## monoclinic TlLi2AsSeS3 [No. 8]
SevenNet-0 (machine-learned potential) results
remark: doubtful: it relaxed to a cell whose proportions differ from the given one's by over 8%
arithmetic mean of the Voigt and Reuss shear moduli: 7.51 GPa
Young's modulus E in the Hill approximation: 20.19 GPa
maximum zone-centre phonon frequency ω_max of the modelled cell: 335.2 cm⁻¹
alloy formation enthalpy from the I-42m parent compounds Li2TlAsS4 and Li2TlAsSe4: 1.333 meV per atom
ν_VRH: 0.344
polycrystalline P-wave velocity: 2.771 km s⁻¹

## bcc gold, (311) slab, 6.4 Å thick
r2SCAN results
electron work function: 5.13 eV
experimental value: Au (Fm-3m): work function = 5.1 eV (photoelectric)

## hexagonal Sn2Rh3Y [No. 183], neutral Rh monovacancy, 36-site supercell
r2SCAN results
density of states within about 0.4 eV of the Fermi energy: 0.330 states/eV per atom

## monoclinic Zn2ZrHf5P2 [No. 8]
PBEsol results
mean atomic volume: 18.6 Å³ per atom

## orthorhombic Sc2YN3 [No. 59], Al-on-Sc substitution (site 1 of 2), substituted fraction x = 1/8
HSE06 results
remark: doubtful: it includes the strain energy of another functional's geometry
substitutional energy: 2.68 eV

## ScPdAuAg [I-4m2], neutral Sc-on-Au antisite, 32-atom cell, from the pure elements
HSE06 results
remark: doubtful: it includes the strain energy of another functional's geometry
E_f: 0.78 eV

## monoclinic lithium cuprate [No. 12], Se-on-O substitution, substituted fraction x = 1/12
r²SCAN+D4 results
remark: doubtful: it includes the strain energy of another functional's geometry
substitutional energy: 3.86 eV

## Ba2Cu3AgO4 [C2/m]
r2SCAN results
electron band mass: 0.40 mₑ

## monoclinic Ba3Si2As4 [No. 15], (001) slab, 6.5 Å thick
HISS+SOC results
theoretical electronic band gap: 1.53 eV

## monoclinic SnZrSr2O6 [No. 14], (010) slab, 11.5 Å thick
PBEsol results
CBM depth below vacuum: 3.27 eV

## K2NiF4-type dicalcium silicate [No. 139], Pt-on-Ca substitution, substituted fraction x = 1/10
MS0 results
remark: doubtful: it includes the strain energy of another functional's geometry
substitutional energy: 9.31 eV

## cubic CoTi2 [No. 227], Nb-on-Ti substitution (6-fold site), substituted fraction x = 1/16
PBEsol results
substitutional energy: 0.54 eV

## tetragonal NiPdCo2 [No. 119]
PBEsol+DMFT results
theoretical electronic band gap: 0.00 eV

## hexagonal NbBaO3 [No. 194], Sb-on-Nb substitution, substituted fraction x = 1/8
M08-SO results
theoretical E_LUMO − E_HOMO: 3.698 eV

## tetragonal In6AsSb5 [No. 99], neutral Sb monovacancy (site 1 of 5), 24-site supercell
PBEsol results
density of states within about 0.4 eV of the Fermi energy: 0.445 states/eV per atom

## TaRuFeAl [F-43m]
PBEsol results
remark: without LO-TO splitting
highest optical phonon frequency at Γ: 322 cm⁻¹